Computed values

At the HSE06 on r2SCAN+rVV10 geometries level, layered hexagonal AlN, held flat, with Hf substituted on 6.25% of cation sites and 2.08% of cation sites left vacant for charge compensation (on a wurtzite-phase (0001) template at -2% epitaxial strain, single quasirandom Al44Hf3N48 supercell) (remark: not checked against measurements) shows an energy relative to the wurtzite film of 495.6 meV per formula unit.
At the r2SCAN+rVV10 level, AlN, layered hexagonal, buckling suppressed by constraint, cation-site dopants Mg (8.33%) and Si (8.33%) (on a wurtzite-phase (0001) template at 0% epitaxial strain, single quasirandom Al40Mg4Si4N48 supercell) (remark: not checked against measurements) shows an energy relative to the wurtzite film of 420.6 meV per formula unit.